Calculated properties

[PBEsol on rescaled r2SCAN geometries] TiN (Fm3̄m) (remark: not checked against measurements): bulk Sharvin conductance per unit area in the [11̄0] direction at 300 K = 1.27 ×10¹⁵ S/m²
[RPBE on rescaled PBEsol geometries] Co (Fm3̄m) (remark: not checked against measurements): bulk Sharvin conductance per unit area in the [101̄] direction at 300 K = 1.59 ×10¹⁵ S/m²
[RPBE on rescaled r2SCAN geometries] RhAl (Pm3̄m) (remark: not checked against measurements): bulk Sharvin conductance per unit area in the [010] direction at 300 K = 0.479 ×10¹⁵ S/m²
[r2SCAN meta-GGA] TaN (P6̄m2) (remark: not checked against measurements): bulk Sharvin conductance per unit area in the [11̄00] direction at 300 K = 0.0358 ×10¹⁵ S/m²